Calculations on Sc<sub>2</sub>GeO<sub>5</sub> (space group C2/c, no. 15) with r²SCAN+rVV10 yield a formation energy per atom of -3.17 eV per atom.
With DFT (PBEsol), we obtain for ZrB (space group R-3m) a formation energy per atom of -0.78 eV per atom.
Calculations on Zr9Ta9C14 (space group C2/m) (no spin) with r2SCAN meta-GGA yield a formation energy per atom of -0.86 eV per atom.
Calculations on HgSnSe (space group Cmme, no. 67) with r²SCAN+rVV10 yield a formation energy per atom of -0.28 eV per atom.
Calculations on ThZrBi (space group I4/mmm, no. 139) with r²SCAN+rVV10 yield a formation energy per atom of -0.53 eV per atom.
With r2SCAN meta-GGA, we obtain for LuMoO<sub>4</sub> (space group C2/c, no. 15) a formation energy per atom of -2.89 eV per atom.
With r2SCAN meta-GGA, we obtain for Ho<sub>3</sub>Co<sub>2</sub>Ge<sub>4</sub> (space group C2/m, no. 12) a formation energy per atom of -0.74 eV per atom.
With HSEsol, we obtain for Mg<sub>7</sub>Cd<sub>16</sub>ZnSe<sub>16</sub>S<sub>8</sub> (space group Pm, no. 6) a formation energy per atom of -0.96 eV per atom.
With r2SCAN meta-GGA, we obtain for dysprosium monosulfide (space group Fm-3m, no. 225) a formation energy per atom of -2.27 eV per atom.
With r2SCAN meta-GGA, we obtain for cesium strontium iodide (space group Cmcm, no. 63) a formation energy per atom of -1.92 eV per atom.
With r2SCAN meta-GGA, we obtain for alpha-SrGe(PO<sub>4</sub>)<sub>2</sub> a formation energy per atom of -2.55 eV per atom.
Calculations on 1T-titanium ditelluride with rev-vdW-DF2 yield a formation energy per atom of -0.71 eV per atom. When TiTe2 (P-3m1) is measured, the formation enthalpy is -50.9 kcal/mol, or -0.736 eV/atom.